Computed values

Calculations on Pd₂Si (palladium silicide) (P-62m, #189) (no deviation from stoichiometry) with RPBE + transition-state theory with r2SCAN vibrations (remark: the same calculation in r2SCAN missed its lab check on diffusion in compounds; the vibrations may not be converged with the k-points; a lower path may exist; may depend on the cell's size; the crystal distorts easily, so it may depend on the cell; may be far off, as the crystal is nearly unstable) yield a log10[Df.u. (cm² s⁻¹)] for net mass transport, not tracer diffusion, at 100 °C, ⊥ c of -40.2, a log10[Df.u. (cm² s⁻¹)] for net mass transport, not tracer diffusion, at 300 °C, ⊥ c of -27.5 and a log10[Df.u. (cm² s⁻¹)] for net mass transport, not tracer diffusion, at 400 °C, ⊥ c of -23.8.